* clean Cu(111), trichloro(cyclopentadienyl)hafnium adsorbed on a full inhibitor layer of acetic acid (bound by AcOH → C2H3O2* + ½ H2; 6.7 per nm²), 1.48 nm² surface unit cell, gas-phase pressure of 10 Pa: transition-state theory on optB88-vdW//r2SCAN+rVV10 (remark: not checked against measurements; with estimated vibrations) log10 θ_eq of the intact molecule at 250 °C, neglecting reactions -9.5
* clean W(110), W(CO)6 adsorbed on a full inhibitor layer of (dimethylamino)trimethylsilane (bound by SiMe3(NMe2) → SiC5H14N* + ½ H2; 2.0 per nm²), surface cell area 1.48 nm²: transition-state theory on r2SCAN+rVV10 (remark: not checked against measurements; with estimated vibrations) Arrhenius desorption activation energy of the intact molecule at 250 °C 0.36 eV, lg(A/s⁻¹) for desorption of the undissociated molecule, T = 250 °C 16.5, decadic logarithm of the molecular desorption rate constant in s⁻¹ at 150 °C 12.2, decadic logarithm of the molecular desorption rate constant in s⁻¹ at 250 °C 13.0
* clean TiN (100) facet, reaction CH3O3S* → CH3O2S* + O* at a full inhibitor layer of methanesulfonic acid (bound by MeSO3H → CH3SO3* + ½ H2; 5.6 per nm²), surface cell area 1.78 nm²: rev-vdW-DF2//r2SCAN+rVV10 (remark: r2SCAN+rVV10 missed its lab check on layers' densities and losses) barrier height 1.81 eV
* chlorinated (-111) surface of monoclinic HfO2 with terminal and bridging Cl coverages of 2.3 and 6.9 nm⁻², respectively, tricarbonyl(2,3-dimethylbutadiene)ruthenium adsorbed, surface cell area 1.31 nm²: r2SCAN+rVV10 (remark: not checked against measurements; includes the strain of a crowded layer) molecular ΔE_ads (negative for binding) -0.62 eV
* clean Ru(0001), reaction MoO2(acac)2 → C10H13MoO6* + H* (by C-H scission; MoO2(acac)2 = bis(acetylacetonato)dioxomolybdenum), surface cell area 1.57 nm²: RPBE//r2SCAN+rVV10 (remark: r2SCAN+rVV10 missed its lab check on barriers; a bond of the adsorbed molecule is much longer than in the gas; a structure isn't fully relaxed) E_TS − E_IS, with the adsorbed state as initial state (IS) 0.18 eV
* Si0.5Ge0.5(100)-(2×1), with one H on each dimer atom, reaction MoOCl4 → MoOCl3* + Cl* (opening one of the surface's Si-Ge bonds), 1.22 nm² cell, gas at 10 Pa: transition-state theory on optB88-vdW//r2SCAN+rVV10 (remark: r2SCAN+rVV10 missed its lab check on sticking probabilities; a lower path may exist; a spin crossing wasn't calculated; a structure isn't fully relaxed; an electron probably moves on adsorption; its electronic state is in doubt; one random arrangement of the alloy; other bonds change too; with estimated vibrations) log10 of the rate constant from the adsorbed state in s⁻¹ at 250 °C 3.5
* fully Cl-terminated Si0.5Ge0.5(100)-(2×1), every dimer atom bearing one Cl, relative to amorphous SiO2 carrying 4.1 OH per nm², initial uptake of (tert-butyl)phosphine with no inhibitor, 10 Pa precursor partial pressure: transition-state theory on HSE06-D3(BJ)//r2SCAN+rVV10 (no better than guessing on published processes) (remark: r2SCAN+rVV10 missed its lab check on sticking probabilities; first steps on ideal surfaces, not a film's selectivity; one patch of a glass that a learned potential made; the limits are for a further step that takes 1 s or no time; the slab has a lower form; this approach missed its lab check on selectivity; uptake on Cl-terminated SiGe may be too low; uptake on SiO2 may be too low) lower limit of [log10 R_uptake(Cl-terminated SiGe) − log10 R_uptake(SiO2)] at 400 °C 11.0, lower limit of [log10 R_uptake(Cl-terminated SiGe) − log10 R_uptake(SiO2)] at 500 °C 9.8, lower limit of [log10 R_uptake(Cl-terminated SiGe) − log10 R_uptake(SiO2)] at 600 °C 8.8, upper bound on the base-10 logarithm of the ratio of the uptake rate on chlorine-passivated SiGe to that on SiO2 at 400 °C 13.4, upper bound on the base-10 logarithm of the ratio of the uptake rate on chlorine-passivated SiGe to that on SiO2 at 500 °C 11.8, upper bound on the base-10 logarithm of the ratio of the uptake rate on chlorine-passivated SiGe to that on SiO2 at 600 °C 10.6
* amorphous Ta2O5 with 4.7 OH per nm² on which Ru(chd)(CO)3 has adsorbed as Ru(chd)(CO)2* with release of CO, reaction Ru(chd)(CO)2* + H2 → Ru(chd)(CO)2(H2) (which leaves the surface), surface cell area 1.27 nm²: ωB97M-V//r2SCAN+rVV10 (remark: not checked against measurements; one patch of a glass that a learned potential made; the precursor's own reaction is doubtful; the slab has a lower form) reaction energy from the separated reactants to the adsorbed products -0.30 eV, ΔE_rxn (separated reactants → separated products) 0.70 eV, desorption energy of the gaseous by-product 1.00 eV
* amorphous SiO2 with 4.1 OH/nm², dicarbonyl(methylcyclopentadienyl)(nitrosyl)molybdenum adsorbed on a full inhibitor layer of acetic acid (bound by AcOH + OH* → C2H3O2* + H2O; 3.4 per nm²), less one molecule per cell,, surface cell area 1.45 nm²: transition-state theory on HSE06-D3(BJ)//r2SCAN+rVV10 (remark: not checked against measurements; one patch of a glass that a learned potential made; the slab has a lower form; with estimated vibrations) Arrhenius desorption activation energy of the intact molecule at 250 °C 0.66 eV, decadic logarithm of the molecular desorption rate constant in s⁻¹ at 150 °C 10.0, decadic logarithm of the molecular desorption rate constant in s⁻¹ at 250 °C 11.5, decadic logarithm of the molecular desorption rate constant in s⁻¹ at 350 °C 12.5
* bare TaN(100), cubic phase, distorted, reaction Hf(NMe2)4 → C8H23HfN4* + H* (by C-H scission, on the surface's metal atoms; Hf(NMe2)4 = tetrakis(dimethylamido)hafnium) at a full inhibitor layer of (dimethylamino)trimethylsilane (bound by SiMe3(NMe2) → SiC5H14N* + ½ H2; 1.9 per nm²), less one molecule per cell,, surface cell area 1.54 nm²: r2SCAN+rVV10 (remark: not checked against measurements; no path to this product was searched; the ideal slab's distortion is peculiar to this cell) reaction energy from the separated reactants to the adsorbed products -2.05 eV
* wurtzite CoO(0001) with 5.7 bridging OH per nm² (a model of native cobalt oxide), reaction O-H* + Hf(NMe2)4 → O-Hf(NMe2)3* + HNMe2 (Hf(NMe2)4 = tetrakis(dimethylamido)hafnium) at a full inhibitor layer of butylphosphonic acid (bound by BuPO3H2 → PC4H10O3* + H*; 2.8 per nm²), 1.40 nm² surface unit cell, gas-phase pressure of 10 Pa: transition-state theory on HSE06-D3(BJ)//r2SCAN+rVV10 (remark: not checked against measurements; a surface atom is drawn up, over an unknown barrier; an unconfirmed saddle; other bonds change too; the true top may be higher; with estimated vibrations) log10 of the rate constant from the adsorbed state in s⁻¹ at 250 °C 8.5
* clean C54-TiSi2(001), reaction C2H5O* + H2O → EtOH + OH* at a full inhibitor layer of ethanol (bound by EtOH → C2H5O* + H*; 5.1 per nm²), 1.57 nm² surface unit cell, gas-phase pressure of 10 Pa: transition-state theory on optB88-vdW//r2SCAN+rVV10 (remark: r2SCAN+rVV10 missed its lab check on layers' densities and losses; a barrierless path may exist; other bonds change too; the loss may only thin the layer; the reference surface relaxed to a lower form; the saddle may be that of another motion; the slab has a lower form; the surface rearranged as it relaxed) log10 of net reaction events per site per second at 150 °C, disregarding competing reactions -2.6, log10 of net reaction events per site per second at 250 °C, disregarding competing reactions -1.2, log10 of net reaction events per site per second at 350 °C, disregarding competing reactions -0.3, log10 of net reaction events per site per second at 450 °C, disregarding competing reactions 0.4
* amorphous Al2O3 with 7.2 OH/nm², bis(acetylacetonato)dioxomolybdenum adsorbed on a full inhibitor layer of acetylacetone (enol) (bound by Hacac + OH* → C5H7O2* + H2O; 3.6 per nm²), less one molecule per cell,, surface cell area 1.11 nm²: transition-state theory on optB88-vdW//r2SCAN+rVV10 (remark: not checked against measurements; crowded by its periodic images; one patch of a glass that a learned potential made; the slab has a lower form; with estimated vibrations) Arrhenius desorption activation energy of the intact molecule at 250 °C 1.28 eV, decadic logarithm of the molecular desorption rate constant in s⁻¹ at 150 °C 3.3, decadic logarithm of the molecular desorption rate constant in s⁻¹ at 250 °C 6.3, decadic logarithm of the molecular desorption rate constant in s⁻¹ at 350 °C 8.2
* hydroxylated m-ZrO2(-111) with 4.5 bridging OH/nm², tetrakis(dimethylamido)zirconium adsorbed on a full inhibitor layer of butanethiol (bound by BuSH + OH* → C4H9S* + H2O; 3.0 per nm²), 1.33 nm² surface unit cell, gas-phase pressure of 10 Pa: transition-state theory on optB88-vdW//r2SCAN+rVV10 (remark: not checked against measurements; with estimated vibrations) log10 θ_eq of the intact molecule at 250 °C, neglecting reactions -11.6
* clean Pt(111), reaction C6H17N2Si* + H2O → SiMe2(NMe2)2 + OH* at a full inhibitor layer of bis(dimethylamino)dimethylsilane (bound by SiMe2(NMe2)2 → SiC6H17N2* + ½ H2; 1.2 per nm²), surface cell area 1.67 nm²: optB88-vdW//r2SCAN+rVV10 (remark: r2SCAN+rVV10 missed its lab check on layers' densities and losses) E_TS − E_IS, with the adsorbed state as initial state (IS) 1.82 eV, transition-state energy relative to the separated reactants 1.31 eV, reaction energy from the separated reactants to the adsorbed products 0.35 eV, ΔE_rxn (separated reactants → separated products) 1.73 eV, desorption energy of the gaseous by-product 1.38 eV
* (0001) facet of hexagonal La2O3 bearing 10.0 hydroxyl (OH) groups per square nanometer, tetrakis(dimethylamido)hafnium adsorbed on a full inhibitor layer of aniline (bound by aniline + OH* → C6H6N* + H2O; 3.3 per nm²), less one molecule per cell,, surface cell area 1.20 nm²: ωB97M-V//r2SCAN+rVV10 (remark: not checked against measurements; the slab has a lower form; the surface has many forms, and lower ones may exist) molecular ΔE_ads (negative for binding) -1.05 eV
* bare β-Mo2N(001), reaction Hf(NMe2)4 → Hf(NMe2)3* + NMe2* (Hf(NMe2)4 = tetrakis(dimethylamido)hafnium), 1.44 nm² surface unit cell, gas-phase pressure of 10 Pa: transition-state theory on r2SCAN+rVV10 (remark: this method missed its lab check on sticking probabilities; its electronic state is in doubt; r2SCAN+rVV10's magnetism here may be an artefact; the product can fall back, so it assumes a further step that takes 1 s; the saddle may be that of another motion; the slab has a lower form; with estimated vibrations) log10 of net reaction events per site per second at 150 °C, disregarding competing reactions -4.6, log10 of net reaction events per site per second at 250 °C, disregarding competing reactions -3.8, log10 of net reaction events per site per second at 350 °C, disregarding competing reactions -3.2, log10 of net reaction events per site per second at 450 °C, disregarding competing reactions -2.8
* amorphous WO3 slab with a surface OH density of 4.1 per nm², modeling the native oxide on tungsten, H2 adsorbed on a full inhibitor layer of acetic acid (bound by AcOH + OH* → C2H3O2* + H2O; 3.4 per nm²), 1.46 nm² surface unit cell, gas-phase pressure of 10 Pa: transition-state theory on ωB97M-V//r2SCAN+rVV10 (remark: r2SCAN+rVV10 missed its lab check on layers' densities and losses; one patch of a glass that a learned potential made; the reference surface relaxed to a lower form) log10 θ_eq of the intact molecule at 250 °C, neglecting reactions -7.1
* clean Mo(110), Mo(CO)6 adsorbed on a full inhibitor layer of N,N-dimethylaniline (bound by PhNMe2 → C8H10N* + ½ H2; 2.0 per nm²), less one molecule per cell,, surface cell area 1.54 nm²: r2SCAN+rVV10 (remark: not checked against measurements; the adsorbed molecule has taken so much charge that it has all but reacted) molecular ΔE_ads (negative for binding) -5.54 eV
* amorphous Si3N4 with 4.3 NH2 and 4.3 NH per 100 Å² of surface, HfCl4 adsorbed on a full inhibitor layer of (3-aminopropyl)triethoxysilane (bound by APTES → SiC9H22NO3* + H*; 1.7 per nm²), less one molecule per cell,, surface cell area 1.16 nm²: r2SCAN+rVV10 (remark: one patch of a glass that a learned potential made; the slab has a lower form) closest Hf···N contact, Hf of the molecule to N of the surface 2.43 Å, shortest hafnium–nitrogen distance, from the molecule to an inhibitor 2.43 Å, elevation of the precursor's Hf above the highest non-hydrogen atom of the undisturbed layer -5.0 Å, Bader net charge of the adsorbate -0.22 e
* amorphous MoO3 with 4.1 OH per nm² (a model of molybdenum's native oxide), MoCl5 adsorbed on a full inhibitor layer of butylphosphonic acid (bound by BuPO3H2 + OH* → PC4H10O3* + H2O; 3.4 per nm²), less one molecule per cell,, 1.46 nm² cell, gas at 10 Pa: transition-state theory on r2SCAN+rVV10 (remark: not checked against measurements; one patch of a glass that a learned potential made; the reference layer relaxed to a lower form; with estimated vibrations) log10 θ_eq of the intact molecule at 400 °C, neglecting reactions -6.4
* native-oxide model for ruthenium consisting of a disordered RuO2 layer on Ru(0001) with 3.8 OH per square nanometre, reaction Ru(EtCp)2 → C14H17Ru* + H* (by C-H scission; Ru(EtCp)2 = bis(ethylcyclopentadienyl)ruthenium) at a full inhibitor layer of acetic acid (bound by AcOH + OH* → C2H3O2* + H2O; 3.8 per nm²), less one molecule per cell,, surface cell area 1.57 nm²: rev-vdW-DF2//r2SCAN+rVV10 (remark: not checked against measurements; from a constrained structure, not a true saddle; its electronic state is in doubt; one patch of a glass that a learned potential made; the reference layer relaxed to a lower form) transition-state energy relative to the separated reactants 1.01 eV, E_TS − E_IS, with the adsorbed state as initial state (IS) 1.78 eV, E_TS(inhibited) − E_TS(uninhibited), each at its best site 1.20 eV
* clean (111) surface of copper in comparison with amorphous SiO2 bearing 4.1 OH per square nanometer, initial uptake of hydridodimethylaluminium with no inhibitor, 10 Pa precursor partial pressure: transition-state theory on rev-vdW-DF2//r2SCAN+rVV10 (no better than guessing on published processes) (remark: this method missed its lab check on sticking probabilities; first steps on ideal surfaces, not a film's selectivity; one patch of a glass that a learned potential made; the slab has a lower form; this approach missed its lab check on selectivity; uptake on Cu(111) may be too high) log10[uptake rate on Cu(111) / uptake rate on SiO2] at 150 °C 0.0, log10[uptake rate on Cu(111) / uptake rate on SiO2] at 250 °C 0.0, log10[uptake rate on Cu(111) / uptake rate on SiO2] at 350 °C 0.0